{"compound": "elementary step CCHCHCHCHCC* + * → CCHCHCCHCC* + H* on Ru(10-15)", "method": "rev-vdW-DF2", "transition-state C–H bond length for the bond being broken [Å]": 1.56, "ν_imag of the transition state (magnitude, slab frozen) [cm^-1]": 660, "net charge on the adsorbate at the saddle point (Bader partitioning) [e]": -1.57, "zero-point energy correction to the forward activation energy [eV]": -0.20}
{"compound": "4H-silicon carbide", "system": "tungsten interstitial (W_i), 4H, charge q = 0, n_def = 1 × 10²⁰ cm⁻³", "method": "r2SCAN + T-matrix and Boltzmann transport", "remark": "this method missed its lab check", "mean phonon scattering rate at 2 THz due solely to defect-induced IFC changes [ns⁻¹]": 0.20, "mean phonon scattering rate at 3 THz due solely to defect-induced IFC changes [ns⁻¹]": 1.2, "mean phonon scattering rate at 4 THz due solely to defect-induced IFC changes [ns⁻¹]": 5.2, "mean phonon scattering rate at 6 THz due solely to defect-induced IFC changes [ns⁻¹]": 130, "mean phonon scattering rate at 8 THz due solely to defect-induced IFC changes [ns⁻¹]": 180, "mean phonon scattering rate at 12 THz due solely to defect-induced IFC changes [ns⁻¹]": 210}
{"compound": "removal of one bromine atom from an isolated MgBr2 molecule to leave MgBr", "method": "CCSD(T)//ωB97X-D3(BJ)", "remark": "not checked against measurements", "ΔE_diss(0 K) [eV]": 4.10}
{"compound": "Zr(NMe2)4 adsorbed on amorphous SiO2 with 4.1 OH per nm²", "system": "coverage 0.69 per nm², intact", "method": "rev-vdW-DF2//r2SCAN+rVV10", "remark": "the same calculation in r2SCAN+rVV10 missed its lab check; one small patch, and a learned potential made the glass; the surface is metastable, as it has a lower form; at best metastable, as a reacted form is lower in r2SCAN+rVV10", "adsorbate binding energy E_b (more negative = stronger binding) [eV]": -0.87}
{"compound": "layered hexagonal (held flat) AlN with Sc on 50% of the cation sites, with the dopants filling adjacent basal planes in turn", "system": "stress-free, Al24Sc24N48 cell", "method": "LDA", "remark": "not checked against measurements", "energy above the wurtzite phase [meV per formula unit]": -70.2}
{"compound": "fluorinated α-Al2O3 (0001) surface, bridging F density 15.3 nm⁻², following replacement of 0.7 O nm⁻² at 2 F per O", "system": "reaction O(surface) + 2 HF(g) → 2 F(surface) + H2O(g), 1.37 nm² surface cell", "method": "RPBE//r2SCAN+rVV10", "remark": "not checked against measurements; a rebuilt layer, which a real surface needn't reach", "mean differential reaction energy over the range from zero to this coverage [eV]": -0.25}
{"compound": "gas-phase dissociative electron attachment e⁻ + HfCl3(NMe2) → HfCl3⁻ + NMe2", "method": "CCSD(T)//ωB97X-D3(BJ)", "remark": "not checked against measurements", "thermodynamic energy threshold E_thr at 0 K [eV]": 2.83}
{"compound": "monoclinic hafnia", "system": "nitrogen interstitial adjacent to the nitrogen interstitial (N_i–N_i), charge -1, spin 1/2, about Ci symmetry, nucleus: Hf with 7 O at 2.04 to 2.28 Å and 1 N at 2.43 Å, 2.43 Å from the atom with the most spin, mean of 2 alike", "method": "DD-PBE0 on HSE06 geometries", "remark": "hardly checked against measurements for such a metal; the orbital term is left out, and may be large; the isotropic part lacks core polarization", "¹⁷⁷Hf Fermi contact hyperfine interaction [MHz]": 23.4, "b(¹⁷⁷Hf) in A∥ = a + 2b [MHz]": 2.86}
{"compound": "wurtzite AlN co-doped with 12.5% Mg and 12.5% Hf on the cation sublattice, with the dopants filling adjacent basal planes one after another", "system": "σ = 0, Al36Mg6Hf6N48 supercell", "method": "r2SCAN+rVV10", "volume/cation [Å³]": 22.38, "c/a axial ratio": 1.613, "mean wurtzite internal parameter u": 0.3799}
{"compound": "SiF4 on the TiN(111) surface passivated by a complete layer of NH where the next N layer would be", "system": "adsorbed as the whole molecule, 1.08 per square nanometre", "method": "r2SCAN+rVV10", "remark": "an idealized termination", "adsorption-induced deformation energy of the surface [eV]": 0.01, "adsorbate deformation energy [eV]": 0.00, "interaction energy between the deformed adsorbate and the deformed surface [eV]": -0.27, "nonlocal vdW term of the adsorption energy [eV]": -0.19, "ΔZPE_ads [eV]": 0.01, "ω_max of the adsorbate (harmonic) [cm^-1]": 1020}
{"compound": "free pair of neutral osmium and gold atoms", "system": "lowest state found, head-on (180° c.m. scattering), c.m. energies", "method": "scalar-relativistic Hartree-Fock", "remark": "not checked against measurements", "distance of closest approach at 300 eV [Å]": 1.017, "distance of closest approach at 1000 eV [Å]": 0.780, "distance of closest approach at 3000 eV [Å]": 0.590}
{"compound": "CH3N(C)CH2* + O* -> CH3N(C)CH* + OH* on Ni (111)", "method": "rev-vdW-DF2", "transition-state C–H bond length for the bond being broken [Å]": 1.39, "H-O bond length in the transition state (forming bond) [Å]": 1.26, "ν_imag of the transition state (magnitude, slab frozen) [cm^-1]": 1561, "net charge on the adsorbate at the saddle point (Bader partitioning) [e]": -1.04, "zero-point energy correction to the forward activation energy [eV]": -0.18}